{"formula": "the gas-phase dissociative electron attachment e⁻ + CpH → Cp⁻ + H", "case": "parent molecule: cyclopentadiene", "xc": "B2GP-PLYP-D3(BJ)//ωB97X-D3(BJ)", "remark": "not checked against measurements", "thermodynamic energy threshold E_thr at 0 K [eV]": 1.57}
{"formula": "a-InGaZnO (In:Ga:Zn = 4:2:3)", "case": "O atom (bonded to 4 In; 3.99 Å from the defect) at an O vacancy holding one H (charge -1; as H on metal; the missing O was bonded to 2 In and 1 Ga; nearest metals In at 1.9 Å, In at 2.1 Å, Ga at 2.9 Å, In at 3.1 Å and Ga at 3.2 Å)", "xc": "HSE06 on r2SCAN geometries", "remark": "such values missed their lab check; a learned potential made the glass; it may ionize in a larger cell; metals trap two of the electrons, and in HSE06 such forms are almost never as stable as charge +1; includes a lasting rearrangement of the glass", "C_Q (e²qQ/h) of ¹⁷O [MHz]": -1.52}
{"formula": "wurtzite BeO", "sg": "P63mc", "case": "interstitial P", "xc": "G0W0 from r2SCAN + r2SCAN relaxation energies", "remark": "a lower state may be missing; the guest may have taken a host atom's site; an unsure finite-size correction; the host's gap may be too narrow; not converged with the cell's size; not checked against measurements", "(+3/+1) thermodynamic transition level above the valence band edge [eV]": 4.57, "(-1/-3) thermodynamic transition level above the valence band edge [eV]": 7.82}
{"formula": "an intermediate of the gas-phase protolysis Si(CH3)3(N(CH3)2) + HI → SiI(CH3)3 + HN(CH3)2", "case": "singlet, whose only reacting bonds are the old Si-N and the new H-N", "xc": "ωB97M-V//ωB97X-D3(BJ)", "remark": "not checked against measurements", "H − H(separated reactants) at 298 K [kJ mol⁻¹]": -69.2}
{"formula": "H-transfer step from adsorbed CH2N to the Ru(10-15) surface, CH2N* → HCN* + H*", "xc": "harmonic transition-state theory on optB88-vdW//rev-vdW-DF2", "remark": "the same calculation in rev-vdW-DF2 missed its lab check on barriers", "log10 of the rate constant of the forward reaction in s⁻¹ at 200 °C": 10.8, "log10 of the rate constant of the forward reaction in s⁻¹ at 300 °C": 11.2, "log10 of the rate constant of the forward reaction in s⁻¹ at 400 °C": 11.5, "log10 k_b (s⁻¹ per site, unit coverages) at 300 °C": 6.1}
{"formula": "TiBr* → Ti* + Br* on the Si-terminated C49-TiSi2(021) surface (a < c < b)", "xc": "harmonic transition-state theory on rev-vdW-DF2", "remark": "this method missed its lab check on barriers; the surface itself rearranges", "log10 of the rate constant of the forward reaction in s⁻¹ at 200 °C": 1.2, "log10 of the rate constant of the forward reaction in s⁻¹ at 300 °C": 3.1, "log10 of the rate constant of the forward reaction in s⁻¹ at 400 °C": 4.5, "log10 k_b (s⁻¹ per site, unit coverages) at 300 °C": 9.0}
{"formula": "the gas-phase reaction MoCp(allyl)(CO)2 → Mo(allyl)(CO)2 + Cp", "xc": "PBE0-D3(BJ)", "remark": "not checked against measurements; a ground state's spin is unsure", "bond strength as the dissociation enthalpy at T = 298 K [kJ mol⁻¹]": 466.2, "ΔS(298 K, 1 bar) for the reaction [J/(mol K)]": 227}
{"formula": "the first transition state in the aqueous oxidation of the Si-Si bond of Si(OH)F-Si on an edge of a ten-atom cage cut from silicon and capped with H, as on a (100) face (a cluster model of silicon) by H2O2", "case": "3 further explicit waters, etchant at 1 mol/L, multistep oxidation; at this point: Si-O forms and H transfer", "xc": "B3LYP-D4/C-PCM", "Si(central)–Si(leaving) bond length [Å]": 2.363, "abs(ν_imag) [cm⁻¹]": 489, "d(Si–O) of the forming bond [Å]": 1.999, "attack angle relative to the bond to the leaving group [°]": 86}
{"formula": "wurtzite AlN with Ge on 6.25% of the cation sites and compensating vacancies on 2.08% of the cation sites", "case": "stress-free, one quasi-random Al44Ge3N48 cell, single domain", "xc": "GGA-PBEsol", "remark": "not checked against measurements", "stiffness coefficient C11 [GPa]": 359, "stiffness coefficient C12 [GPa]": 129, "stiffness coefficient C13 [GPa]": 103, "stiffness coefficient C33 [GPa]": 337, "stiffness coefficient C44 [GPa]": 106}
{"formula": "bare Mo(110)", "case": "reaction benzotriazole → C6H5N3* (with its ring open), 1.12 nm² cell, gas at 10 Pa", "xc": "transition-state theory on rev-vdW-DF2//r2SCAN+rVV10", "remark": "this method missed its lab check on sticking probabilities", "Arrhenius E_a of the reaction from the adsorbed state at 250 °C [eV]": 0.10, "log10 k_fwd (k_fwd in s⁻¹, adsorbed reactant) at 250 °C": 12.3, "log10 of the backward rate constant (s⁻¹) at 250 °C": 3.7, "log10 of the reactive sticking coefficient at 250 °C": 0.0}
{"formula": "4H-SiC", "sg": "P63mc", "case": "Fe on Si's site, 4H polytype, hexagonal (h) Si site, charge -1, 5 unpaired electrons, no free-carrier scattering, 1e20 defects/cm³", "xc": "r2SCAN + T-matrix and Boltzmann transport", "remark": "this method missed its lab check on dopants that give free carriers; leaves out scattering by the defect's spin or reorientation", "average phonon-defect relaxation rate 1/τ at 2 THz, mass mismatch only [ns⁻¹]": 0.076, "average phonon-defect relaxation rate 1/τ at 3 THz, mass mismatch only [ns⁻¹]": 0.44, "average phonon-defect relaxation rate 1/τ at 4 THz, mass mismatch only [ns⁻¹]": 1.8, "average phonon-defect relaxation rate 1/τ at 6 THz, mass mismatch only [ns⁻¹]": 22, "average phonon-defect relaxation rate 1/τ at 8 THz, mass mismatch only [ns⁻¹]": 100, "average phonon-defect relaxation rate 1/τ at 12 THz, mass mismatch only [ns⁻¹]": 46}
{"formula": "antipolar orthorhombic (Pbca) ZrO2 with Gd on 6.25% of the cation sites, Ga on 6.25% of the cation sites and compensating vacancies on 3.12% of the O sites", "case": "stress-free, one quasi-random Zr28Gd2Ga2O62 cell", "xc": "HSE06 on r2SCAN+rVV10 geometries", "remark": "not checked against measurements", "energy relative to the polar orthorhombic Pca2_1 phase [meV per formula unit]": 8.8}
{"formula": "silicon (100) surface, 2×1 dimer reconstruction, with one chlorine atom on each dimer atom", "case": "reaction HfCl4 → HfCl4 (which only trades Cl with the surface, and is left with no bond to it), in-plane cell area 1.18 nm², pressure of the gas 10 Pa", "xc": "transition-state theory on rev-vdW-DF2//r2SCAN+rVV10", "remark": "this method missed its lab check on sticking probabilities; a product has no bond to the surface, and might desorb; the product can fall back, so it assumes a further step that takes 1 s", "log10 of the net rate per site in s⁻¹ at 150 °C, ignoring competing reactions": -9.9, "log10 of the net rate per site in s⁻¹ at 250 °C, ignoring competing reactions": -10.4, "log10 of the net rate per site in s⁻¹ at 350 °C, ignoring competing reactions": -10.6, "log10 of the net rate per site in s⁻¹ at 450 °C, ignoring competing reactions": -10.8}
{"formula": "amorphous SiO2", "case": "reaction Si-O + NH3 → Si-NH2 + H-O of one molecule with one Si-O bond, at one 1.63 Å bond picked as typical, with the attacked Si bonded to 4 O, and the leaving O to 2 Si at an angle of 125° to the bond, at the transition state", "xc": "r2SCAN+rVV10", "remark": "a learned potential made the glass", "Bader atomic charge Q of the attacked silicon centre [e]": 3.22, "net Bader charge on the departing O [e]": -1.50, "Bader charge of the nitrogen from the molecule [e]": -1.56, "net Bader charge on the transferring H [e]": 0.68}
{"formula": "pristine NiAl (110) facet", "case": "N atom (bonded to 2 C and Si) of intact adsorbed SiH3(NiPr2), adsorbate coverage of 1.08 per nm²", "xc": "RPBE ΔSCF on r2SCAN+rVV10 geometries", "remark": "not checked against measurements; partly dissociated, with a bond stretched by over 18%", "N 1s core-electron binding energy shift (ΔCEBE) relative to N attached to 2 C and Si in an isolated SiH3(NiPr2) molecule, once the adsorbate-free surface's work function is added [eV]": -0.90}
{"formula": "solid Ir(C5H7O3)3 (C5H7O3 has SMILES COC(=O)C=C(C)[O-])", "case": "molecular crystal, space group P-1, Z = 2 in the primitive cell, hypothetical structure based on the Al analogue", "xc": "PBE0-D4//rev-vdW-DF2", "remark": "the same calculation in rev-vdW-DF2 missed its lab check on differences between like compounds", "static sublimation energy without vibrational contributions [kJ mol⁻¹]": 128.8, "ΔH_sub(298 K) estimated as ΔE_static − 2RT [kJ mol⁻¹]": 123.8, "D4 dispersion correction to the static sublimation energy [kJ mol⁻¹]": 136.2}
{"formula": "reactant complex of the gas-phase ligand exchange CuI + SiH3N(CH3)2 → Cu(N(CH3)2) + SiH3I", "case": "total electron spin 0", "xc": "PBE0-D3(BJ)//ωB97X-D3(BJ)", "remark": "not checked against measurements", "H − H(separated reactants) at 298 K [kJ mol⁻¹]": -141.7}
{"formula": "amorphous InGaZnO4 (cooled at 3 K/ps)", "case": "O atom (bonded to 1 In and 2 Ga; 2.98 Å from the defect) at an O vacancy holding one H (charge -1; as H on metal; the missing O was bonded to 2 In, 1 Ga and 1 Zn; nearest metals In at 1.3 Å, In at 2.1 Å, Ga at 2.3 Å, Zn at 2.7 Å and Ga at 3.4 Å)", "xc": "LAK on r2SCAN geometries", "remark": "such values missed their lab check; a learned potential made the glass; metals trap two of the electrons, and in HSE06 such forms are almost never as stable as charge +1", "C_Q (e²qQ/h) of ¹⁷O [MHz]": 3.55}
{"formula": "M-phase (P21/c) Hf0.5Zr0.5O2 (010) film with 6 layers of metal ions and vacuum on both sides", "case": "alternating Hf and Zr planes, +3% biaxial strain, clean surfaces", "xc": "r2SCAN+rVV10", "remark": "not checked against measurements", "in-plane polar displacement of cations relative to anions at the film centre (magnitude) [Å]": 0.156, "magnitude of the relative cation–anion displacement along the surface normal in the middle of the slab [Å]": 0.002}
{"formula": "dissociation of adsorbed CH3NHCH2 into CH3NHCH* and H* on Si-terminated CoSi2(111)", "xc": "r2SCAN+rVV10//rev-vdW-DF2", "remark": "the same calculation in rev-vdW-DF2 missed its lab check", "E_TS − E_IS, with the adsorbed reactant as initial state [eV]": 0.59}
{"formula": "reaction Ru(chd)(CO)2* → Ru(CO)2* + chd* on Ru/Si-terminated CsCl-type RuSi(110)", "case": "chd: 1,3-cyclohexadiene", "xc": "optB88-vdW//rev-vdW-DF2", "remark": "this method puts whole depositions too far uphill", "ΔE_r (each adsorbed species calculated separately) [eV]": 0.21}
{"formula": "beta-silicon nitride", "case": "defect pair of B on the Si site and a H interstitial defect, charge -1, spin 1/2, about C1 symmetry, nucleus: Si with 4 N at 1.73 to 1.76 Å, 2.63 Å from the atom with the most spin", "xc": "r2SCAN on HSE06 geometries", "remark": "this charge is never the stable one; the isotropic part lacks core polarization", "²⁹Si Fermi contact term [MHz]": -3.37, "b(²⁹Si) (A∥ = a + 2b) [MHz]": -0.40}
{"formula": "reaction Ir(acac)* → Ir(CH3C(O)CHC(CH2)O)* + H* on Si-terminated IrSi(011) (axes b < a < c)", "case": "acac: acetylacetonate", "xc": "rev-vdW-DF2", "carbon-hydrogen distance in the activated complex (bond being broken) [Å]": 1.66, "magnitude of the TS imaginary frequency with the slab atoms held fixed [cm⁻¹]": 378, "net Bader charge on the adsorbate in the activated complex [e]": -1.49, "ZPE correction to the forward barrier [eV]": -0.15}
{"formula": "fluorinated m-HfO2(-111) with 18.3 F/nm²", "case": "ligand transfer F* + BBr3 → Br* + BFBr2, which hands Br to a top Hf atom (originally bonded to 5 F and 3 O), 1.31 nm^2 surface supercell", "xc": "r2SCAN+rVV10", "remark": "the starting site has a lower form; the surface is metastable, as it has a lower form", "ΔE_ZPE for the barrier measured from the adsorbed state [eV]": 0.00, "change in zero-point energy from the separated reactants to the transition state [eV]": 0.01, "zero-point correction to the adsorption energy before reaction [eV]": 0.01}
{"formula": "C2H2(ads) on nitrogen-terminated ε-TaN(10-11)", "xc": "rev-vdW-DF2", "zero-point energy change on adsorption (ΔZPE) [eV]": 0.08, "Bader net charge Q_ads [e]": -1.24, "ΔΦ (after minus before adsorption) at one adsorbate per 1.12 nm² [eV]": -0.05, "highest harmonic vibrational frequency of the adsorbate [cm⁻¹]": 3055}
{"formula": "a-TiO2 with an OH site density of 4.1 sites/nm²", "case": "reaction Hf(NO3)4 → Hf(NO3)3* + NO3*, simulation cell cross-section 1.46 nm²", "xc": "optB88-vdW//r2SCAN+rVV10", "remark": "r2SCAN+rVV10 missed its lab check on barriers; a lower path may exist; one patch of a glass that a learned potential made", "activation energy from the adsorbed state [eV]": 0.67, "apparent barrier (transition state vs. separated reactants) [eV]": -1.05}
{"formula": "(0001) facet of hexagonal La2O3 bearing 10.0 hydroxyl (OH) groups per square nanometer", "case": "simulation cell cross-section 1.20 nm²", "xc": "HSE06-D3(BJ)//r2SCAN+rVV10", "remark": "the slab has a lower form; the surface has many forms, and lower ones may exist", "highest occupied level of the slab relative to vacuum [eV]": -5.22, "lowest unoccupied eigenvalue of the slab, aligned to the vacuum level [eV]": -0.83}
{"formula": "interstitial O in the subsurface of Si-terminated TaSi2(10-12)", "case": "O areal density 1.0 nm⁻², energetically preferred site between 2.15 and 4.3 Å deep", "xc": "rev-vdW-DF2", "maximum atomic displacement d_max in the host [Å]": 0.74, "host strain energy E_strain [eV]": 1.53}
{"formula": "F_O defect in a-In-Ga-Zn-O with a cation ratio of In:Ga:Zn = 3:2:1", "case": "Fermi level at the conduction band edge, reference states ½F2 and ½O2, oxygen site with original nearest neighbors Ga (1.84 Å) and In (2.08, 2.11 Å)", "xc": "DD-PBE0", "remark": "a learned potential made the glass; not checked against measurements; one site in one model; includes a lasting rearrangement of the glass", "charged-state formation energy (q = -1) [eV]": 0.58}
{"formula": "a-Al2O3 with an OH site density of 7.2 sites/nm²", "case": "isopropanol adsorbed, simulation cell cross-section 1.11 nm²", "xc": "r2SCAN+rVV10", "remark": "one patch of a glass that a learned potential made; the slab has a lower form", "shortest O–Al distance between the molecule and the surface (O in the molecule, Al in the surface) [Å]": 1.97, "Bader charge of the adsorbate [e]": 0.00}
{"formula": "niobium (Nb)", "sg": "Im-3m", "case": "Ti diffusion via vacancies, occupying the Nb lattice site, associated with a missing Nb atom", "xc": "PBEsol on r2SCAN geometries", "remark": "not checked against measurements", "barrier to long-range 3D migration [eV]": 0.59, "energy of the highest solute–vacancy exchange transition state above the lowest-energy solute–vacancy pair [eV]": 0.49, "E_b(solute–vacancy), with E_b > 0 for attraction [eV]": 0.13}
{"formula": "isolated neutral Cl–Re atom pair", "case": "lowest-energy state found, with respect to the isolated atoms", "xc": "scalar-relativistic Hartree-Fock", "remark": "not checked against measurements", "interaction energy ΔE_int at 0.3 Å [eV]": 7435.5, "interaction energy ΔE_int at 0.35 Å [eV]": 4975.5, "interaction energy ΔE_int at 0.4 Å [eV]": 3442.5, "interaction energy ΔE_int at 0.45 Å [eV]": 2425.0, "interaction energy ΔE_int at 0.5 Å [eV]": 1741.7, "interaction energy ΔE_int at 0.6 Å [eV]": 962.4}